First-principles data

Compound, Space group, System, Functional, Remark, E_f [eV atom⁻¹], experimental value
Cu₄Al₃, No. 12, -, PW91, doubtful: it includes the strain energy of another functional's geometry, -0.15, -
Fe₂Ni, No. 67, -, PBEsol, -, 0.02, -
Ba₂MnSnO₆, No. 164, -, r2SCAN, doubtful: it includes the strain energy of another functional's geometry, -2.41, -
PdPtGe, Pm, -, PBEsol, -, -0.50, -
SnGe, No. 186, -, LDA, -, 0.04, -
low cristobalite (silica), -, -, PBEsol, -, -2.88, "formation enthalpy = -909 kJ/mol (α-cristobalite, 298 K)"
Al2ZnO4 spinel, Fd-3m, -, r2SCAN+D3(BJ), doubtful: it includes the strain energy of another functional's geometry, -2.89, "formation enthalpy = -493.6 kcal/mol (gahnite, 298 K)"
WGeSi, No. 107, -, revPBE, doubtful: it includes the strain energy of another functional's geometry, -0.08, -
Hf₃S₅Se, No. 8, -, PBE+D3(BJ), -, -1.63, -
MgZnSi2O6, Cm, -, PBE, -, -2.39, -
Na2Li2Ba3SrH12, P-4m2, -, PBE, -, -0.41, -
NaYO2, R-3m, -, PBE, -, -2.78, -
TiS₃ (titanium trisulfide), No. 11, "2D sheet, 1 layer", PBE+D3(BJ), -, -1.08, -
Sc4PdPtCd2Zn4, Cm, -, PET-OMAD-S (machine-learned potential), -, -0.52, -
InBP₂, No. 160, -, r2SCAN, -, 0.07, -
LiTi₂O₄, No. 44, -, MACE-MPA-0 (machine-learned potential), -, -2.95, -
Hf₆ZrTiN₈, No. 225, -, PBEsol, doubtful: it includes the strain energy of another functional's geometry, -1.95, -
ZnTe, F-43m, -, PET-MAD-S 1.6 (machine-learned potential), -, -0.60, "formation enthalpy = -28.1 kcal/mol, or -0.609 eV/atom (298 K)"
LiAgCl₂, No. 59, -, WC, doubtful: it includes the strain energy of another functional's geometry, -1.13, -
PdPt₃Ge₂Si₂, No. 6, -, PET-MAD-S 1.6 (machine-learned potential), -, -0.56, -
Cd4S3Se, Amm2, -, PBE+D3, -, -0.69, -
WC-type tantalum nitride, -, -, PBE, doubtful: it includes the strain energy of another functional's geometry, -1.15, "TaN (phase not stated): formation enthalpy = -252.3 kJ/mol, or -1.307 eV/atom (298 K)"
SnSi₂Ge₃, No. 8, -, r2SCAN, -, 0.07, -
Ge₃Sb₂SeS₂Te₃, No. 8, -, r2SCAN, -, -0.09, -